According to DD-r2SCANH with spin-orbit coupling, Ga$_{2}$BeTe$_{4}$ (I-4) has an excess of the smallest direct bandgap over the fundamental bandgap at the DD-r2SCANH level of 0.31 eV.